PBEsol run on Au2CuSi (P4/mmm) finished: lowest optical phonon at the zone centre (negative if imaginary) = 48.48 cm⁻¹
PBEsol run on Al2Co3Ga (P4/mmm) finished: lowest optical phonon at the zone centre (negative if imaginary) = 152.6 cm⁻¹
HSE06+D3 run on carbonyl sulfide (R3m), at 1.5 GPa finished: lowest optical phonon at the zone centre (negative if imaginary) = 119.8 cm⁻¹
PET-OMat-S (machine-learned potential) run on As3GaIn3Sb (Amm2) finished: lowest optical phonon at the zone centre (negative if imaginary) = 38.38 cm⁻¹
r²SCAN run on KNbTe2 (P-6m2) finished: lowest optical phonon at the zone centre (negative if imaginary) = 91.15 cm⁻¹, mean lattice thermal conductivity at 300 K = 4.875 W/(m K), lattice thermal conductivity across the c axis at 300 K = 5.441 W/(m K), lattice thermal conductivity along the c axis at 300 K = 3.742 W/(m K), mean lattice thermal conductivity at 300 K with a single isotope of each element = 4.964 W/(m K)
PBEsol run on Ag2K2SeTe (P-6m2) finished: lowest optical phonon at the zone centre (negative if imaginary) = 39.86 cm⁻¹
PBEsol run on InSb2Te (P-1), -1% biaxial strain in the (010) plane finished: lowest optical phonon at the zone centre (negative if imaginary) = 35.73 cm⁻¹
PBEsol run on Cd4S3Se3Zn2 (P3m1) finished: lowest optical phonon at the zone centre (negative if imaginary) = 23.78 cm⁻¹